First-principles data

At the r2SCAN+rVV10 level, La2GaO2Cl in No. 63 shows a V/N of 20.3 Å³/atom. According to DFT-r2SCAN, Rb4InHf2SnTaO12 in No. 156 has a magnetic moment per atom of 0.00 μ_B/atom. At the DFT-r2SCAN level, Zn2Sn3Ta2O13 in No. 2 shows a V/N of 11.7 Å³/atom. At the DFT-r2SCAN level, Li4WO5 in No. 2 shows a magnetic moment per atom of 0.00 μ_B/atom. At the optB86b-vdW level, NaGeN in No. 62 shows a ρ_calc of 3.92 g/cm^3 and a formation energy with respect to competing phases of 65 meV per atom. At the DFT-HSE06 level, NaBaGeTaO6 in No. 216 shows a V/N of 11.9 Å³/atom. At the DFT-HSE06 level, SrMnGe in No. 129 shows a theoretical E_gap of 0.29 eV. According to r2SCAN+rVV10, a neutral sulfur monovacancy in PdHfS2 in No. 156 has a change in total supercell magnetisation on introducing a vacancy of 0.00 μ_B. According to DFT-r2SCAN, CsBiO2 in No. 57 has a compression modulus of 13 GPa. At the DFT-r2SCAN level, La2Co14B in P42/mnm shows a ρ_calc of 8.33 g/cm^3, a formation energy with respect to competing phases of 31 meV per atom, a cohesive energy per atom of 4.77 eV/atom and a N(EF) of 0.82 per eV per atom. According to DFT-r2SCAN, Cs2NaGdHF5 in No. 107 has a ρ_calc of 4.75 g/cm^3, a formation energy with respect to competing phases of 17 meV per atom and a cohesive energy per atom of 4.34 eV/atom. According to DFT-r2SCAN, CoNiBeSi in No. 4 has an enthalpy of formation of -0.41 eV/atom. According to DFT-r2SCAN, Cs2Mg2W3O12 in No. 198 has a magnetic moment per atom of 0.00 μ_B/atom. According to DFT-r2SCAN, the (10-12) surface plane of Lu2IrAl3 in No. 194 has a vacuum work function of 3.56 eV. At the r2SCAN+rVV10 level, MnZn5Sn5SiSb3As9 in P1 (remark: the magnetic order is undecided) shows a magnetic moment per atom of 0.21 μ_B/atom. At the r2SCAN+rVV10 level, the (120) surface of Hf3W5Se10Cl6F6 in Amm2 (remark: perhaps lowered by a distortion) shows a surface energy per unit area of 0.54 J/m².